SnWS$_3$Se [P3m1, no. 156] by rev-vdW-DF2 => cell volume per atom 21.0 Å³/atom
NaY$_2$Zn$_8$In [Pmm2, no. 25], uniaxial strain ε = +0.8% along [001] by CHGNet 0.3.0 (machine-learned potential) => elastic strain energy 0.118 meV/atom, σ$_{uniaxial}$ (tensile > 0) 0.228 GPa
Ge4NH4Cl, sheet by HSE06@PBE (remark: doubtful) => valence band maximum below the vacuum level 5.08 eV
rock-salt ZnO [Fm-3m] by SevenNet-l3i5+D3(BJ) (machine-learned potential) => isotropic shear modulus μ (Hill approximation) 66.09 GPa, Hill Young's modulus E$_H$ 176.6 GPa, total energy with respect to the P42/mnm structure 59.88 meV/atom, VRH Poisson's ratio 0.336, polycrystalline longitudinal sound velocity 6.277 km/s, polycrystalline shear wave velocity 3.121 km/s [expt.: ZnO (P63mc): Young's modulus = 125 GPa (polycrystal, 298 K); ZnO (hexagonal, point group 6mm, P63mc): longitudinal speed of sound = 6400 m/s (single crystal, extensional mode); ZnO (wurtzite, P63mc): Poisson's ratio = 0.353 (single crystal, average computed from measured stiffnesses), transverse speed of sound = 2.857 km/s (single crystal, 298 K, Hill average from single-crystal constants, ultrasonic pulse); ZnO (zincite, P63mc): shear modulus = 44.2 GPa (polycrystal, 298 K, 99% dense, ultrasonic interferometry)]
ordered Ge$_{0.5}$Si$_{0.5}$O$_2$ [P2$_1$/c, no. 14], uniaxial [001] strain of +2%, laterally clamped by PBE => directionally averaged hole effective mass (harmonic mean) 1.366 mₑ, elastic strain energy 4.081 meV/atom, σ$_{uniaxial}$ (tensile > 0) 7.862 GPa
CuAlTi$_2$O$_6$ [R3, no. 146], (0001) in-plane biaxial strain of -1.2% by r2SCAN => lowest zone-centre optic mode frequency (negative when imaginary) 93.67 cm⁻¹
ScBN2 [P3m1] by rev-vdW-DF2 (remark: doubtful: it includes the strain energy of another functional's geometry) => formation energy per atom -0.84 eV/atom
Sc$_5$AlN$_6$ [C2/m, no. 12], (001) in-plane biaxial strain of +1% by PET-OMat-S (machine-learned potential) => cell volume per atom 11.3 Å³/atom
BeMnN2 [P63/mmc] by PBEsol => net spin moment 0.25 Bohr magnetons per atom
Pt$_2$Ti$_2$GeSi$_3$ [Pm, no. 6] by PBEsol => average distance from the Ti site to its 10 nearest neighbors 2.763 Å
MgSnPbBr$_6$ [P312, no. 149], at p = 8 GPa by PBEsol => volume strain ε$_V$ -15.59 %
Pb2TiSnO6 [P4mm], +3.6% biaxial strain in the (110) plane, other dimensions held by PBEsol => m$_e$* 0.47 mₑ
ScFeO$_3$ [R3c, no. 161] by PET-OMat-S (machine-learned potential) => incompressibility 170 GPa
PdSeS [P2$_1$/c, no. 14], uniaxial [001] strain of +1%, laterally clamped by rVV10 => elastic strain energy 0.216 meV/atom, σ$_{uniaxial}$ (tensile > 0) 0.288 GPa
Ni4SiGeO8 [F-43m], -4.5% biaxial strain in the (001) plane by CHGNet 0.3.0 (machine-learned potential) => elastic strain energy 29.25 meV/atom, average in-plane stress (σ$_{xx}$ + σ$_{yy}$)/2 (tensile > 0) -11.87 GPa
In$_2$GaAs$_3$ [I-4m2, no. 119], (001) in-plane biaxial strain of -2.4% by LDA => elastic strain energy 8.702 meV/atom, average in-plane stress (σ$_{xx}$ + σ$_{yy}$)/2 (tensile > 0) -2.298 GPa
chalcopyrite lithium indium ditelluride by PBE+D3(BJ) => cell volume per atom 32.0 Å³/atom
ordered W$_{0.125}$Mo$_{0.875}$N [P3m1, no. 156], (0001) in-plane biaxial strain of -3% by PET-OMAD-S (machine-learned potential) => cell volume per atom 9.5 Å³/atom
Fe$_7$Co$_4$Ni$_3$ [P4/mmm, no. 123], at p = 16 GPa by PBE => net spin moment 1.92 Bohr magnetons per atom
AuCuSn2 [P-3m1], +3% biaxial strain in the (0001) plane by RPBE => cell volume per atom 23.2 Å³/atom
Mg7Ta [Fm-3m] by EAM (force field) => lowest zone-centre optic mode frequency (negative when imaginary) 86.20 cm⁻¹
FeCo$_2$Si$_6$ [P-3m1, no. 164], uniaxial strain ε = -1% along [0001] by PBEsol => cell volume per atom 12.5 Å³/atom
ordered WS$_{1.5}$Se$_{0.5}$, isolated sheet, in-plane strain: +4%, biaxial by LDA => directionally averaged hole effective mass (harmonic mean) 1.032 mₑ
tantalum(IV) selenide (TaSe$_2$) [P6$_3$/mmc, no. 194] by PET-MAD-S 1.6 (machine-learned potential) (remark: doubtful: it includes the strain energy of another functional's geometry) => formation energy per atom -0.91 eV/atom
GeSi$_2$O$_6$ [C222, no. 21], uniaxial strain ε = +3% along [010] by PBE => cell parameter a 5.152 Å, unit-cell edge length b 9.377 Å, c-axis lattice parameter 5.605 Å, crystallographic density D$_x$ 2.757 g/cm3, mean nearest-neighbour distance 1.640 Å, shortest Ge–neighbor distance in the first coordination shell 1.749 Å
GaBP$_2$ [R3m, no. 160] by LDA => incompressibility 116 GPa
ZrTiS$_2$Se$_2$, isolated sheet, uniaxially strained by +2% along a shortest lattice vector by PBE => E$_{vac}$ − E$_{CBM}$ 5.43 eV
TiRuO4 [P21/c] by MACE-MPA-0 (machine-learned potential) => formation energy per atom -1.96 eV/atom
NbReS4, sheet by PBE => valence band maximum below the vacuum level 5.72 eV
W$_2$MoS$_6$, isolated sheet, in-plane strain: +1%, biaxial by PBE => E$_{vac}$ − E$_{CBM}$ 4.26 eV
ordered Si$_{0.25}$Ge$_{0.75}$O$_2$ [Immm, no. 71], at p = 6 GPa by PET-OMat-S (machine-learned potential) => cell volume per atom 9.1 Å³/atom
elemental silicon (Si), at p = 3 GPa by HSE06 => calculated direct gap E$_g$,dir 3.358 eV [expt.: Si (diamond structure, Fd-3m) at ambient pressure: smallest direct gap = 3.35 eV (at Gamma point)]